{"formula": "Ba2LaCu2TaO8", "sg": "P4/mmm, No. 123", "case": "neutral Ta-on-Cu antisite defect, 28 atoms per supercell", "xc": "PBEsol", "mean outward shift of the defect site's first shell of neighbours [Å]": -0.065, "largest shift of a host atom [Å]": 0.254}
{"formula": "K2TaNbO6", "sg": "Pm", "case": "neutral O vacancy (site 1 of 5), 30-atom cell", "xc": "PBEsol", "mean outward shift of the defect site's first shell of neighbours [Å]": 0.124, "largest shift of a host atom [Å]": 0.136}
{"formula": "Sn3SiO8", "sg": "Cmmm, No. 65", "case": "neutral vacancy on the Sn sublattice (site 1 of 2), 24 atoms per supercell", "xc": "PBEsol", "mean outward shift of the defect site's first shell of neighbours [Å]": 0.072, "largest shift of a host atom [Å]": 0.180}
{"formula": "tungsten silicide", "sg": "Immm, No. 71", "case": "neutral vacancy on the W sublattice, 27-atom simulation cell, -0.5% equibiaxial strain parallel to (100)", "xc": "PBEsol", "mean outward shift of the defect site's first shell of neighbours [Å]": -0.032, "largest shift of a host atom [Å]": 0.045}
{"formula": "Cs2CoNiCl6", "sg": "P-3m1, No. 164", "case": "neutral vacancy on the Cl sublattice, 30 atoms per supercell", "xc": "PBE", "mean outward shift of the defect site's first shell of neighbours [Å]": 0.170, "largest shift of a host atom [Å]": 0.212}
{"formula": "NbWMo2S8", "sg": "P1", "case": "neutral S vacancy (site 3 of 8), 24-atom cell", "xc": "r2SCAN+D3(BJ)", "mean outward shift of the defect site's first shell of neighbours [Å]": -0.024, "largest shift of a host atom [Å]": 0.037}
{"formula": "laitakarite (Bi4Se3)", "sg": "R-3m, No. 166", "case": "neutral vacancy on the Bi sublattice (next to 3 Bi and 3 Se), 28-atom simulation cell, +0.8% equibiaxial strain parallel to (0001)", "xc": "PBE+D3(BJ)", "mean outward shift of the defect site's first shell of neighbours [Å]": -0.151, "largest shift of a host atom [Å]": 0.288}
{"formula": "Zr2TaC", "sg": "P63/mmc", "case": "neutral C vacancy, 32-atom cell", "xc": "r2SCAN", "mean outward shift of the defect site's first shell of neighbours [Å]": 0.059, "largest shift of a host atom [Å]": 0.112}
{"formula": "W2GeSi3", "sg": "P2/m, No. 10", "case": "neutral Ge-on-Si antisite defect (next to 1 Ge, 4 Si and 5 W), 24 atoms per supercell", "xc": "r2SCAN", "mean outward shift of the defect site's first shell of neighbours [Å]": 0.023, "largest shift of a host atom [Å]": 0.030}
{"formula": "Fe3Co2Al", "sg": "P4/mmm, No. 123", "case": "neutral vacancy on the Fe sublattice (8-fold site), 24 atoms per supercell", "xc": "PBEsol", "mean outward shift of the defect site's first shell of neighbours [Å]": -0.034, "largest shift of a host atom [Å]": 0.069}
{"formula": "hafnium(III) nitride", "sg": "I4/mmm, No. 139", "case": "neutral vacancy on the Hf sublattice, 32-atom simulation cell, -1% equibiaxial strain parallel to (001)", "xc": "PBEsol", "mean outward shift of the defect site's first shell of neighbours [Å]": 0.040, "largest shift of a host atom [Å]": 0.054}
{"formula": "Li12WMoN8", "sg": "P-4m2, No. 115", "case": "neutral vacancy on the Li sublattice (site 1 of 4), 44 atoms per supercell", "xc": "PBEsol", "mean outward shift of the defect site's first shell of neighbours [Å]": 0.104, "largest shift of a host atom [Å]": 0.195}
{"formula": "Mo3Ag", "sg": "P2/m", "case": "neutral Mo-on-Ag antisite, 24-atom cell", "xc": "r2SCAN", "mean outward shift of the defect site's first shell of neighbours [Å]": -0.033, "largest shift of a host atom [Å]": 0.126}
{"formula": "Al2TeSe", "sg": "R3m", "case": "neutral Te-on-Se antisite, 28-atom cell", "xc": "PBE+D3(BJ)", "mean outward shift of the defect site's first shell of neighbours [Å]": 0.124, "largest shift of a host atom [Å]": 0.136}
{"formula": "In2AsSb", "sg": "P3m1, No. 156", "case": "neutral As-on-Sb antisite defect, 36 atoms per supercell", "xc": "r2SCAN", "mean outward shift of the defect site's first shell of neighbours [Å]": -0.133, "largest shift of a host atom [Å]": 0.146}
{"formula": "TaMoS3Se", "sg": "P3m1, No. 156", "case": "neutral vacancy on the S sublattice (site 2 of 3), 24 atoms per supercell", "xc": "PBE+D3(BJ)", "mean outward shift of the defect site's first shell of neighbours [Å]": -0.019, "largest shift of a host atom [Å]": 0.049}
{"formula": "3C-SiC", "sg": "F-43m", "case": "neutral Si vacancy, 54-atom cell", "xc": "PBEsol", "mean outward shift of the defect site's first shell of neighbours [Å]": 0.176, "largest shift of a host atom [Å]": 0.176}
{"formula": "GeSi5N8", "sg": "Pm, No. 6", "case": "neutral Ge-on-Si antisite defect (site 2 of 5), 28 atoms per supercell", "xc": "PBE", "mean outward shift of the defect site's first shell of neighbours [Å]": 0.080, "largest shift of a host atom [Å]": 0.090}
{"formula": "Ga3AlP4", "sg": "Amm2", "case": "neutral P vacancy (next to 1 Al and 3 Ga), 32-atom cell", "xc": "PBE", "mean outward shift of the defect site's first shell of neighbours [Å]": -0.176, "largest shift of a host atom [Å]": 0.240}
{"formula": "Ga4AlAs5", "sg": "I-4, No. 82", "case": "neutral vacancy on the As sublattice (next to 4 Ga), 40 atoms per supercell", "xc": "PBEsol", "mean outward shift of the defect site's first shell of neighbours [Å]": -0.283, "largest shift of a host atom [Å]": 0.286}
{"formula": "Sn4S5Se3", "sg": "R3m, No. 160", "case": "neutral S-on-Sn antisite defect (next to 3 S and 3 Se), 24 atoms per supercell", "xc": "r2SCAN", "mean outward shift of the defect site's first shell of neighbours [Å]": -0.102, "largest shift of a host atom [Å]": 0.125}
{"formula": "In3PAs2", "sg": "P3m1", "case": "neutral As vacancy (site 2 of 2), 24-atom cell", "xc": "PBEsol", "mean outward shift of the defect site's first shell of neighbours [Å]": -0.253, "largest shift of a host atom [Å]": 0.713}
{"formula": "Zn2SSe", "sg": "P3m1", "case": "neutral Se-on-S antisite (site 2 of 3), 48-atom cell", "xc": "PBEsol", "mean outward shift of the defect site's first shell of neighbours [Å]": 0.081, "largest shift of a host atom [Å]": 0.103}
{"formula": "InGaTe2", "sg": "P2/m", "case": "neutral In-on-Ga antisite (site 1 of 2), 24-atom cell", "xc": "PBE", "mean outward shift of the defect site's first shell of neighbours [Å]": 0.051, "largest shift of a host atom [Å]": 0.090}